Task: estimate the PET-OMat-S (machine-learned potential) result for the (0001) D019 Ni3Sn surface (slab thickness = 4.2 Å).
Answer: surface energy 1.33 J/m²

Task: estimate the PBE result for the (11-20) surface of In2PSb (space group P3m1) (4.4 Å film).
Answer: surface energy 0.28 J/m²